Calculated properties

HSE06 hybrid DFT run on Am2Ti2O5S2 in I4/mmm, tetragonal finished: calculated band gap = 0.79 eV
r2SCAN meta-GGA run on PbBiO(AsO4) in C2/m, monoclinic finished: electrons per atom (filled shells, Bi 6p) = 1.3, band centre from the valence band top (filled shells, Bi 6p) = -3.71 eV, electrons per atom (filled shells, As 4s) = 0.5, band centre from the valence band top (filled shells, As 4s) = -8.48 eV, electrons per atom (filled shells, As 4p) = 1.2, band centre from the valence band top (filled shells, As 4p) = -4.85 eV